Q: What does harmonic transition-state theory on r2SCAN+rVV10//rev-vdW-DF2 give for the elementary step SiCl(CH$_{3}$)$_{3}$* + * → Si(CH$_{3}$)$_{3}$* + Cl* on Ru(0001) (remark: the same calculation in rev-vdW-DF2 missed its lab check on barriers)?
A: The log10 of the forward rate constant in s⁻¹ (200 °C) is 6.1, the log10 of the forward rate constant in s⁻¹ (300 °C) is 7.1, the log10 of the forward rate constant in s⁻¹ (400 °C) is 7.9, the log10 of the backward rate constant in s⁻¹ (300 °C, per site at unit coverages) is -4.6 and the log10 of the reaction probability per collision from the gas (300 °C) is -1.4.

Task: estimate the harmonic transition-state theory on optB88-vdW//rev-vdW-DF2 result for the reaction MoCl* + H* → Mo* + HCl* on Mo(321) (remark: the same calculation in rev-vdW-DF2 missed its lab check on barriers; probably too high; only an estimate, as no saddle converged).
Answer: log10 of the forward rate constant in s⁻¹ (200 °C, per site at unit coverages) -14.9, log10 of the forward rate constant in s⁻¹ (300 °C, per site at unit coverages) -9.7 and log10 of the forward rate constant in s⁻¹ (400 °C, per site at unit coverages) -6.1